Computed values

DFT (r2SCAN) gives orthorhombic LaO₃Y (Pnma) an average volume per atom of 15.3 Å3/atom.
DFT (r2SCAN) gives the (123) surface plane of Y₃Cu₂Al₉ intermetallic (Immm) a surface energy σ of 1.29 J/m2.